Computed values

Formula, Symmetry, System, Theory, Remark, Result
propane adsorbed on bare Cu(111), -, "coverage 1.14 per nm², intact", rev-vdW-DF2, the same calculation in r2SCAN+rVV10 missed its lab check, adsorbate binding energy Eb (more negative = stronger binding) -0.30 eV
the reaction CHOH* → CH* + OH* on Si-terminated tetragonal MoSi2(112), -, -, harmonic transition-state theory on rev-vdW-DF2, this method missed its lab check on barriers; the surface itself rearranges, "log10 of the forward rate coefficient in s⁻¹ at 200 °C 6.6; log10 of the forward rate coefficient in s⁻¹ at 300 °C 7.7; log10 of the forward rate coefficient in s⁻¹ at 400 °C 8.5; 300 °C reverse rate constant per site at unit coverages, log10(k/s⁻¹) -9.5"
additional N atom in a-W2N, -, "in one cell, at the highest saddle of the easiest endless path, with nearby atoms W 1.96, W 2.00, W 2.25, W 2.30, W 2.33 Å away, without zero-point energy", r²SCAN, "not checked against measurements; exchange with the host's own atoms wasn't searched, and may be easier; for H in metallic glasses such barriers are mostly above the measured ones; a learned potential made the glass", activation energy Qp for permeation from gaseous N2 on a per-atom basis 0.43 eV; diffusion energy barrier 1.89 eV
IGZO (InGaZnO4), P2/m, "In self-interstitial, Ga and Zn ordered in rows, charge +3, on the In site with 6 O at 2.17 to 2.23 Å, atom: O with 2 Ga at 1.90 to 1.91 Å, 1 In at 2.05 Å and 1 Zn at 2.45 Å, 2.0 Å from the defect", PBEsol ΔSCF on r2SCAN geometries, such values missed their lab check, O 1s core-level shift relative to the same site in the perfect crystal 1.06 eV; O 1s core-level binding energy shift relative to the average over O sites in the perfect crystal 1.32 eV
baddeleyite-type hafnium oxide, -, "N dopant on an O site, on the O site with 3 Hf neighbours at a mean 2.08 Å, net spin 0 μB at charge +5 and 1 μB at charge +4", HISS, it has rearranged away from the named sites; an unsure charge correction; such values missed their lab check, vertical emission energy for radiative capture of an electron by the defect in charge state +5 4.13 eV
amorphous indium-zinc oxide (1:1 In:Zn), -, hydroxyl's O at interstitial H (charge +1), r2SCAN with half a core hole, such values missed their lab check; a learned potential made the glass; some sites aren't minima in HSE06; most sites include a lasting rearrangement of the glass, "O K-edge XANES centroid over 528–548 eV, mean of the 5 sites coordinated to 2 In and 1 Zn, with 1 eV broadening and energies calibrated to the measured ZnO peak 539.90 eV; mean O K-edge centroid energy for O bonded to 3 In (4 sites, 528–548 eV window, 1 eV broadening, calibrated against the experimental ZnO peak) 539.73 eV; O K-edge XANES centroid over 528–548 eV, mean of the 3 sites coordinated to 1 In and 2 Zn, with 1 eV broadening and energies calibrated to the measured ZnO peak 539.99 eV; mean O K-edge centroid energy for O bonded to 3 Zn (3 sites, 528–548 eV window, 1 eV broadening, calibrated against the experimental ZnO peak) 540.03 eV; E_onset(defect) − E_onset(defect-free) for the O K edge of the same atom, averaged over 15 sites 1.96 eV; ΔE_onset (O K-edge XAS, same atom with defect minus without, min over 15 sites) 1.00 eV"
gaseous Ti(NHMe)4, -, name: tetrakis(methylamido)titanium, ωB97X-D3(BJ), -, min. Ti-N distance (centre to ligand) 1.887 Å; center-to-ligand d_max(Ti–N) 1.893 Å; smallest N–Ti–N valence angle 107 deg; largest N–Ti–N bond angle 113 deg
Be/Hf co-doped rocksalt AlN with 16.7% Be and 16.7% Hf on the cation sites, -, "stress-free, one quasi-random Al32Be8Hf8N48 cell", r2SCAN+rVV10, this method missed its lab check, total energy difference with respect to the wurtzite phase 225.0 meV per formula unit
germanium-I, -, "Bi–vacancy pair (Bi_Ge–Vac_Ge), net spin 2 μB at charge -1 and 1 μB at charge -2", r²SCAN, the spin is unsure; depends on the cell's size; such values missed their lab check, photoluminescence linewidth at 0 K for recombination of a conduction-band electron with the defect in charge state -1 0.03 eV; photoluminescence linewidth at 0 K for recombination of a valence-band hole with the defect in charge state -2 0.02 eV
clean (001) surface of β-Mo2N, -, -, RPBE ΔSCF on r2SCAN+rVV10 geometries, "its lab check passed, but had no case like this", "bulk N 1s core-level BE (interior component, zero at the Fermi level, one-line calibration to experiment) 398.18 eV"
polar o-Hf0.5Zr0.5O2 with 6.25% of the cations replaced by Dy and 1.56% of the O sites left vacant as compensation, -, "stress-free, one quasi-random Hf15Zr15Dy2O63 cell", r²SCAN, not checked against measurements, a 5.281 Å; unit-cell parameter b 5.068 Å; c-axis lattice parameter 5.107 Å
"hydroxylated α-cristobalite SiO2(101) (single silanols, 4.9 OH/nm²)", -, "band of the bend of CH bonded to two C and Hf (the 2nd highest in wavenumber of 6 such; one mode per cell) at the reacting site after the step O-Hf(C5H5)(NMe2)2* → O-HfH(C5H5)(NMe2)* + MeN=CH2 (earlier: HfCp(NMe2)3 binds at O-H and loses NMe2 as HNMe2), 1.6 nm² cell", r2SCAN+rVV10, such values missed their lab check in r2SCAN+rVV10; the product may have lower forms, ω_harm 1274 1/cm; harmonic frequency with H replaced by D 1000 1/cm
Cl substituting for Mo at the coincidence interface of tetragonal MoSi2(110) with N-terminated TiN(111), -, "one solute atom per 0.71 nm², matched at 4:9 surface cells, rotated by 0.1°, TiN strained by 0.9% and 0.6%", r²SCAN, "not checked against measurements; an idealized interface, with no sites tried inside the TiN; the solute relaxes over 1 Å off that site", "segregation energy at the most stable site, relative to a substitutional site in bulk MoSi2 (negative = favorable segregation) -5.00 eV"
an N vacancy near the interface of SiO2 on Si3N4, -, "3.1 Å into the amorphous Si3N4 from interface 1, at a site bonded to 3 Si", HSE, one site in one model; this method missed its lab check, isotropic 29Si hyperfine parameter at the most spin-polarized atom in charge state -2 -885.3 MHz
Al on Ti's site in a stack of amorphous Al2O3 between TiN(001) electrodes, -, "in the electrode's outer plane at interface 1, at a site bonded to 5 N + 1 O, 8.6×10¹³ per cm²", r²SCAN, one site in one model; only its sign was checked against measurements, "change in electron barrier height, ΔΦB,n (positive = higher EWF) -0.04 eV"
SiI2CH2CHCH2 adsorbed on Si-terminated MnP-type RhSi(011) (axes b < a < c), -, -, r2SCAN+rVV10//rev-vdW-DF2, "the same calculation in rev-vdW-DF2 missed its lab check; some starts fell apart, so it may be short-lived", "formation energy (gas-phase reference states: CH4, SiH4, HI, H2) -0.73 eV"
clean molybdenum (110) surface, -, "reaction MoCl5 → MoCl4* + Cl* at a full inhibitor layer of butanal (bound by butanal → C4H7O* + ½ H2; 5.9 per nm²), 1.54 nm² cell", rev-vdW-DF2//r2SCAN+rVV10, "not checked against measurements; the inhibitors move aside, over an unknown barrier; the top may be a constrained point on the way into the layer", apparent activation energy relative to the separated reactants -0.11 eV
Al(CH3CH(CH2)CH3)I2 adsorbed on Al/Sc-terminated Al3Sc(111), -, -, detailed balance with unit sticking on RPBE//rev-vdW-DF2, "the same calculation in rev-vdW-DF2 missed its lab check on binding energies; some starts fell apart, so it may be short-lived", log10 of the thermal desorption rate constant k_des in s⁻¹ at 200 °C 8.4; log10 of the thermal desorption rate constant k_des in s⁻¹ at 300 °C 10.1; log10 of the thermal desorption rate constant k_des in s⁻¹ at 400 °C 11.2
titanium trialuminide (TiAl3), I4/mmm, "bound N–vacancy pair, with the vacancy on the Ti site,, N next to 4 Al and 1 Ti", r2SCAN+rVV10 on rescaled r2SCAN geometries, not checked against measurements, "binding energy of interstitial nitrogen to the vacancy excluding ZPE (positive for attraction) 0.15 eV; N–vacancy binding energy (relative to interstitial N, positive for attraction, with r2SCAN ZPE correction) 0.16 eV"
rutile (titanium dioxide), -, F interstitial, r²SCAN, -, Bader charge of the F atom in charge state -1 -0.73 e
the aqueous cleavage of the In-O bond of In(OH)2(H2O)-OIn(OH)2(H2O) (a cluster model of In2O3) by HBr, -, "3 further explicit waters, etchant at 1 mol/L, its parts already together, a path on which the metal first binds the new group", ωB97M-V/C-PCM//B3LYP-D4, "this method missed its lab check; the change with temperature is unreliable; a structure keeps a stray imaginary mode; the metal has fewer neighbors than in many solids, so may react far more easily than its film; the metal may hold too few waters; ωB97M-V's barriers on metals are below measured ones; forms with a further bridge, which can be much lower, were left out", log10 of the reaction rate per bond in 1/s from the Eyring equation at 80 °C with the preassociated etchant complex at 1 M 7.1
gas-phase reaction RuCp(allyl)(CO) + H2 → RuCpH(CO) + propene, -, -, PBE0-D3(BJ), -, magnitude of the imaginary vibrational frequency at the first-order saddle point 1642 1/cm; H···H separation in the TS geometry for the bond undergoing cleavage 1.042 Å; Ru-C distance of the breaking bond at the TS 3.393 Å; internuclear distance of the partially formed C-H bond in the activated complex 1.493 Å; internuclear distance of the partially formed Ru-H bond in the activated complex 1.700 Å
gas-phase dissociative ionization e⁻ + GaEt2Cl → GaEt2 + Cl⁺ + 2 e⁻, -, -, CCSD(T)//ωB97X-D3(BJ), not checked against measurements, thermochemical reaction threshold ΔE(0 K) 17.64 eV
gas-phase reaction TaF5(SMe2) → TaF5 + Me2S, -, -, PBE0-D3(BJ), not checked against measurements, bond dissociation energy at 298 K (as an enthalpy) 92.8 kJ mol⁻¹; reaction entropy at a temperature of 298 K and a pressure of 1 bar 155 J/(mol K)